Simulation summary

LuSc3N4 (R-3m), Cd substituting for Sc (site 1 of 2), 1 in 12
functional: rev-vdW-DF2
remark: doubtful: it includes the strain energy of another functional's geometry
ΔE$_{sub}$: 6.54 eV

Al$_{4}$CuRh (I422, no. 97)
functional: DFT-PBE
K$_{0}$: 116 GPa

ordered Si$_{2.5}$Ge$_{0.5}$C$_{2}$ (Cm, no. 8)
functional: DFT-PBE
remark: doubtful: the cell and its end members may not have kept one structure
ΔE$_{mix}$ vs. Cm Si$_{3}$C$_{2}$ and Cm Ge$_{3}$C$_{2}$: 54.79 meV/atom

BiSbTe$_{3}$, neutral Te-on-Sb antisite (TeSb) in a sheet, calculated in a cell of 20 atoms
functional: r²SCAN+rVV10
remark: doubtful
net spin magnetization integrated over the cell: 0.333 μ_B
maximum site-projected spin moment: 0.103 μ_B

MgAl2Si2, (11-20) film, about 8 Å thick (on the ordered crystal's own axes)
functional: DFT-PBE
density of states within about 0.2 eV of the Fermi energy: 0.120 states/eV per atom

zirconium dioxide (1 0 0) (P4$_{2}$/nmc, no. 137), film thickness 5.4 Å
functional: HSE06@PBE
electron affinity χ: 1.48 eV
expt.: ZrO2 (phase not stated): electron affinity = 2.07 eV

CaSi4 (Fmmm)
functional: DFT-PBE
E$_{form}$: -0.06 eV atom⁻¹

gallium antimonide
functional: MACE-MPA-0 (machine-learned potential)
cell volume per atom: 29.8 Å3/atom